Simulation summary

compound	space group	case	functional	remark	result
N vacancy near the interface of SiO₂ deposited on the polar faces of Al₀.₂₅Ga₀.₇₅N	-	3.9 Å into the Al0.25Ga0.75N from interface 1, the metal face, (0001), of Al0.25Ga0.75N against SiO2, at a site bonded to 2 Al + 2 Ga	hybrid DFT (HSE06)	one site in one model; a metastable level; includes a wider rearrangement of the stack; not converged with the cell's size; an unsure charge correction; this method missed its lab check	thermodynamic charge transition level ε(+3/+2) referenced to the Al₀.₂₅Ga₀.₇₅N valence band maximum 0.67 eV; (+3/+2) charge transition level below the CBM of Al₀.₂₅Ga₀.₇₅N 3.05 eV; Et − Ev (+3/+2), a-SiO₂ 1.60 eV; separation between the amorphous SiO₂ conduction-band edge and the +3/+2 trap level, EC − Et 5.88 eV
C on O's site with added H near the interface of amorphous Al2O3 on β-Ga2O3(-201)	-	0.8 Å into the β-Ga2O3 from interface 1	DFT (r2SCAN)	one site in one model; includes a wider rearrangement of the stack; the passivant doesn't stay bonded at the defect; not checked against measurements	hydrogen binding energy (positive when bound, relative to the free atom) for a charge-conserving reaction at q = +4 1.68 eV; hydrogen binding energy (positive when bound, relative to the free atom) for a charge-conserving reaction at q = +3 3.50 eV; hydrogen binding energy (positive when bound, relative to the free atom) for a charge-conserving reaction at q = +2 2.77 eV
antipolar orthorhombic (Pbca) ZrO2 with Gd on 12.5% of the cation sites and compensating vacancies on 3.12% of the O sites	-	clamped to the polar phase's (111) plane at +2% biaxial strain, in its own lowest orientation, one quasi-random Zr28Gd4O62 cell	r2SCAN+rVV10	-	average Bader charge of Gd 2.21 e; average Bader charge of Zr 2.68 e; average Bader charge of O -1.35 e
F at an interstitial site near the interface between (001)-oriented silicon and its SiO₂ overlayer in model 2	-	1.3 Å into the Si from interface 1, bonded to 2 Si at charge +1, bonded to 1 Si at charge -1	hybrid DFT (HSE06)	one site in one model	total spin moment in charge state +1 0.00 μ_B; F–Si bond length, the shortest bond of the F atom, in charge state +1 1.767 Å; IAO atomic charge of F for the defect in charge state +1 -0.46 e
C	Fd-3m	Zn on C's site, net spin 2 μB at charge 0 and 1 μB at charge -1	DD-r2SCAN	the spin is unsure; such values missed their lab check	vertical emission energy for radiative electron capture at charge state 0 3.34 eV; E_abs for electron photoemission to the conduction band from q = -1 (vertical) 3.68 eV; vertical emission energy for radiative capture of a hole by the defect in charge state -1 1.90 eV; optical ionization energy (vertical) for hole detrapping from charge 0 2.25 eV
(101)-oriented alpha-cristobalite SiO₂ with 4.9 Q3 Si-OH surface sites per nm²	-	band of the Hf-O stretch of OH bonded to Hf and Zr (one mode per cell) at the reacting site after the step Zr-O-H* + HfCl4 → Zr-O-HfCl3* + HCl (earlier: ZrCl4 binds at O-H and loses Cl as HCl, then H2O replaces the grafted group's Cl with OH, releasing HCl (three times)), 1.6 nm² cell	r2SCAN+rVV10	the product may have lower forms	d_avg of the bonds involved in the stretching mode 2.169 Å; Cartesian interatomic force constant along the bond 5.6 eV/Å²
wet-etch step in which aqueous F⁻ breaks the Si-Cl bond of Si(SiH₃)₃-Cl (a model cluster for silicon previously etched with a halogen)	-	2 further explicit waters, etchant at 1 mol/L, associative path	DLPNO-CCSD(T)/CBS//B3LYP-D4 plus ωB97M-V/SMD solvation	this method missed its lab check; no saddle was found, so a constrained structure stands in for it	Gibbs energy of the Si–Cl cleavage transition state (TS2) at 25 °C measured from the reactants at infinite separation -33.3 kJ mol⁻¹
reaction 3 MoO2Br2(g) + 2 Si2H6(g) → Mo(s) + 2 MoOBr3(g) + 4 SiO(g) + 6 H2(g)	-	-	CCSD(T) with measured sublimation enthalpies	-	ΔrH(298 K) 3.92 eV
isolated Au adatom on Ru(0001) under 3% biaxial tensile strain	-	-	r2SCAN+rVV10	not checked against measurements	Ed (hopping, easiest direction) 0.122 eV
third transition state in the aqueous oxidation of the Si-Si bond of SiF3-SiH2F (a cluster model of silicon) by HO2⁻	-	3 further explicit waters, etchant at 1 mol/L, multistep oxidation; at this point: Si-O forms, Si-Si breaks, O-O breaks and H transfer	ωB97M-V/SMD//B3LYP-D4	-	Si-Si WBO (bond to leaving group) 0.56; IAO partial charge of the central Si 1.51 e; leaving Si atom charge (IAO) 1.13 e; Wiberg bond order of the Si–O bond being formed 0.27
Si(111)–OH at 100% coverage of the Si atop sites	-	band of the torsion of OH bonded to Si (mixed with the Mo-Cl stretch of Cl bonded to Mo; the lower in wavenumber of 2 such; one mode per cell) at the reacting site after the step O-H* + MoO2Cl2 → O-MoO2Cl* + HCl, 1.2 nm² cell	r2SCAN+rVV10	an idealized termination; the product may have lower forms	vibrational frequency in the harmonic approximation 446 1/cm
one Cr adatom on freestanding perfect 1H-WSe₂ monolayer with the in-plane lattice expanded by 4% biaxially	-	-	rev-vdW-DF2 on r2SCAN+rVV10 geometries	the same calculation in r2SCAN+rVV10 missed its lab check	binding energy at the most stable site, relative to the free atom (positive = bound) 1.76 eV
individual aluminum adatom on the surface of monolayer 1T-HfS₂	-	-	r2SCAN+rVV10	this method missed its lab check on barriers; may depend on the cell and k-mesh	Ed (hopping, easiest direction) 0.162 eV
reaction Al(iPr-amd)(C2H5)* → Al(iPr-amd)* + C2H5* on Al-terminated NiAl(100)	-	iPr-amd: N,N'-diisopropylacetamidinate	r2SCAN+rVV10//rev-vdW-DF2	the same calculation in rev-vdW-DF2 missed its lab check; the barrier may be far too high, as the top wasn't joined to the reactant; no saddle, as the path falls straight to the products	ΔE_max of the proposed path vs. adsorbed reactant 1.26 eV
Ti at the Σ7 (321) symmetric tilt boundary with a [-111] tilt axis in fcc rhodium	-	1.23 solute atoms per nm²	DFT (PBEsol)	the same calculation in r2SCAN missed its lab check; the solute's site lies off the boundary plane	ΔE_seg of the lowest-energy segregation site vs. the most stable bulk Rh site (negative = favourable) -0.05 eV
aqueous half-reaction [TiOF(H2O)4]⁺ + e⁻ ⇌ [TiF(OH)2(H2O)3]	-	-	PBE0-D3(BJ)/SMD//B3LYP-D4 with 12 explicit outer waters	the method's mean absolute error on like measurements is 0.19 V	standard reduction potential vs. SHE -0.38 V
Ga-Zn-O in the amorphous phase (Ga:Zn at. ratio 5:1)	-	Ga atom (neighbours O at 1.94, 1.95, 2.06 and 2.12 Å; H at 1.53 Å; nearest metal Ga at 3.06 Å; 1.53 Å from the defect) at an O vacancy holding two H (charge 0; as two H on metals; the missing O was bonded to 3 Ga; nearest metals Ga at 1.9 Å, Ga at 2.1 Å, Ga at 2.6 Å, Ga at 3.0 Å and Ga at 3.4 Å)	DFT (r2SCAN)	such values missed their lab check; a learned potential made the glass	C_Q(⁷¹Ga) -26.5 MHz; EFG asymmetry parameter η 0.80
bixbyite In₂O₃	Ia-3, #206	tin incorporated on the indium sublattice paired with nitrogen incorporated on the oxygen sublattice (Sn_In–N_O), charge +1, spin 1/2, on the In site with 6 O at a mean 2.18 Å, about C1 symmetry, nucleus: Sn with 5 O at 2.07 to 2.11 Å and 1 N at 2.12 Å, part of the defect, 2.12 Å from the atom with the most spin	PBEsol on HSE06 geometries	-	local spin population from Voronoi analysis -0.005 electrons
vacuum-separated ZrO₂ (001) slab containing 6 cation planes and constructed from the antipolar orthorhombic structure (space group Pbca)	-	indexed on a 10.1 × 5.3 × 5.1 Å cell, bare, doped with 1 Al for Zr and 1 interstitial H per 53 Å² cell, dopants in the second cation layer	r2SCAN+rVV10	not checked against measurements; includes a lasting rearrangement of the host	solution energy E_sol of Al from corundum and H₂O, with release of monoclinic ZrO₂ -0.194 eV per Al; doping-induced change in the vacuum level difference (dopant-side surface minus opposite surface) 1.20 eV
homogeneous gas reaction GeH₄ + NH₂ → GeH₃ + NH₃ (abstraction route)	-	-	transition-state theory with Eckart tunneling on ωB97M-V//ωB97X-D3(BJ)	-	log10 k_HPL at 100 °C (k in cm³/molecule/s) -13.0; log10 k_HPL at 200 °C (k in cm³/molecule/s) -12.6; log10 k_HPL at 300 °C (k in cm³/molecule/s) -12.3; log10 k_HPL at 400 °C (k in cm³/molecule/s) -12.0
Mg monomer on bare TiN(100)	-	-	transition-state theory on RPBE with r2SCAN+rVV10's prefactor	the same calculation in r2SCAN+rVV10 missed its lab check on barriers; the program warned about an electronic state	single-path hopping rate in the most favorable direction at 25 °C 3.2e+10 s⁻¹; single-path hopping rate in the most favorable direction at 100 °C 9.6e+10 s⁻¹; single-path hopping rate in the most favorable direction at 250 °C 3.4e+11 s⁻¹
amorphous In-Zn oxide (In:Zn = 2:1)	-	In atom (bonded to 5 O; 2.83 Å from the defect) at an O vacancy (charge +2; the missing O was bonded to 3 In and 1 Zn; nearest metals In at 2.3 Å, In at 2.5 Å, In at 2.6 Å, In at 2.8 Å and Zn at 2.9 Å)	DFT (r2SCAN)	such values missed their lab check, which had only other elements; a learned potential made the glass; includes a lasting rearrangement of the glass	¹¹⁵In nuclear quadrupole coupling constant (C_Q) 166 MHz; EFG asymmetry parameter η 0.53
interstitial H in the near-interface region of the Al₂O₃/Al₀.₂₅Ga₀.₇₅N(0001) system	-	4.6 Å into the amorphous Al2O3 from interface 2, the N face, (000-1), of Al0.25Ga0.75N against Al2O3, bonded to 1 O at charge +1, bonded to 2 Al at charge -1, Fermi level at the VBM of Al0.25Ga0.75N, against H2 molecules	DFT (r2SCAN)	one site in one model; not checked against measurements	formation energy (q = 0) 2.33 eV; formation energy (q = -1) 3.25 eV
cubic Y2O3	Ia-3	Ge on Y's site next to Si on Y's site, in its lowest form at each charge	DFT (r2SCAN)	not checked against measurements	relaxation volume (charge state +2, electron reservoir at the VBM) -23.1 Å³; ΔV_rel (q = +2, EF = EC) -14.4 Å³; biaxial strain coefficient of the defect formation energy ((001) plane, tensile positive), lowest value over all orientations, charge state +2, Fermi energy at the valence-band edge 104 meV/%; largest (most positive) strain derivative of the formation energy among defect orientations, (001) biaxial tension, charge state +2, Fermi level at the valence band maximum 300 meV/%; minimum ∂E_form/∂ε over orientations, uniaxial tension along [110] with lateral relaxation, charge state +2, Fermi level at Ev -14 meV/%; max. dE_f/dε over orientations (uniaxial stress ∥ [110], tensile ε > 0, q = +2, EF = E_VBM) 136 meV/%